Simulation summary

HSE12 predicts that a neutral S-on-Se antisite (site 2 of 5) in a sheet of NbMo2SSe5 (27-atom cell) has a work function φ of 5.7 eV. mBEEF predicts that a film with its surfaces parallel to the (10-10) planes of TiTaAl (thickness ≈ 8 Å, Ga substituted for the outermost Al) has a work function φ of 4.1 eV. DFT (LDA) predicts that the (10-10) surface plane of PdFeTe2 (#164) (slab thickness = 10.3 Å) has a work function φ of 4.9 eV. rVV10 predicts that the (110) surface plane of Ru2AlSi (#123) (slab thickness = 6.2 Å) has a work function φ of 4.9 eV. DFT-r2SCAN predicts that the (100) surface plane of VMoTaO6 (#113) (slab thickness = 9.5 Å) has a work function φ of 5.0 eV. DFT-HSE06 predicts that the (100) surface plane of Sc3Mo4 (#139) (slab thickness = 4.8 Å) has a work function φ of 3.4 eV. DFT-r2SCAN gives the (11-20) surface plane of Ti3VC2P2 (#156) (slab thickness = 7.8 Å) a work function φ of 4.2 eV. HLE17 predicts that the (010) surface plane of CaAs2 (#11) (slab thickness = 9.4 Å) has a work function φ of 4.9 eV.